Computed values

formula & space group & theory & result \\
\hline
Cu2TiF7 & P21 & the learned potential PET-MAD, at its own relaxed structure and not DFT's & V_0 (MLIP-relaxed structure) 12.35 Å^3/atom; MLIP formation energy (MLIP-relaxed structures) -2.565 eV atom⁻¹; ML-potential decomposition energy (negative if stable, all structures relaxed with the same potential) 15 meV/atom \\
BaPt2O4 & P-1 & r²SCAN & heat of formation -1.42 eV atom⁻¹ \\
Fe13Ge3 & Pm-3m & r²SCAN & heat of formation -0.03 eV atom⁻¹ \\
LuYO2I2 & Pmma & HSE06+D3 & heat of formation -2.93 eV atom⁻¹ \\